First-principles data

Task: estimate the EAM (force field) result for a neutral native Fe interstitial in iron (Fm-3m) (27 atoms per supercell, pure elements as reference).
Answer: formation energy 4.77 eV

Task: estimate the DFT (PBE) result for neutral antisite Pd on the Se sublattice in palladium(II) selenide (P-3m1) (36-atom supercell, Pd-rich conditions) (remark: doubtful: it includes the strain energy of another functional's geometry).
Answer: formation energy 0.68 eV

Q: What does DFT (PBE) give for the neutral Zn vacancy (site 2 of 5) in Cd1 O6 Zn5 (P3m1) (36 atoms per supercell, pure elements as reference)?
A: The formation energy is 5.16 eV.

Q: What does DFT (PBEsol) give for neutral antisite P on the Pd sublattice in Na1 P1 Pd1 Se4 (Fmmm) (28 atoms per supercell, pure elements as reference)?
A: The formation energy is 1.57 eV.

Q: What does DFT-LDA give for a neutral Mo vacancy (site 3 of 3) in WMo3S2Se6 (Cm) (24-atom cell, from the pure elements) (remark: doubtful: it includes the strain energy of another functional's geometry)?
A: The formation energy is 5.24 eV.

Task: estimate the PBEsol+D3(BJ) result for the neutral Al vacancy in alpha-aluminum fluoride (R-3c) (32-atom supercell, Al-rich conditions) (remark: doubtful: it includes the strain energy of another functional's geometry).
Answer: formation energy 17.59 eV

Q: What does DFT (r2SCAN) give for the neutral Ge vacancy in Ge1 Ru1 S1 (Pmn2_1) (24 atoms per supercell, pure elements as reference)?
A: The formation energy is 3.17 eV.

Q: What does SCAN give for a neutral As vacancy in CuAu-ordered InAlAs2 (P-4m2) (32-atom cell, from the pure elements) (remark: doubtful: it includes the strain energy of another functional's geometry)?
A: The formation energy is 3.52 eV.

Task: estimate the DFT (PBEsol) result for neutral antisite Ge on the Si sublattice in C1 Ge1 Si2 (P-4m2) (biaxially strained by -1% in the (001) plane (ordered-cell indices), supercell of 32 atoms, chemical potentials of the pure elements) (remark: doubtful: it includes the strain energy of another functional's geometry).
Answer: formation energy 0.52 eV

Q: What does DFT (PBEsol) give for the neutral O vacancy (site 6 of 6) in Nb1 O5 Ta1 (P2/m) (28 atoms per supercell, pure elements as reference) (remark: doubtful)?
A: The formation energy is 5.82 eV.

Task: estimate the PET-OMat-S (machine-learned potential) result for the neutral N vacancy (site 2 of 8) in ordered Sn0.5Ge1.5SiN4 (Pm) (28 atoms per supercell, pure elements as reference).
Answer: formation energy 1.66 eV

Q: What does MACE-MPA-0 (machine-learned potential) give for a neutral Si-on-Ge antisite (site 4 of 6) in SiGe (Cm) (36-atom cell, Si-rich)?
A: The formation energy is -0.01 eV.